α-cristobalite SiO2(101) surface with 4.9 single silanol groups per nm², band of the rock of CH3 bonded to N (the 2nd highest in wavenumber of 3 such; 3 modes per cell) at the reacting site after the step O-H* + HfCp(NMe2)3 → O-Hf(NMe2)3* + CpH, A_cell = 1.6 nm² / rev-vdW-DF2 (remark: such values missed their lab check in r2SCAN+rVV10; the product may have lower forms) / intensity-weighted average harmonic wavenumber 1124 cm^-1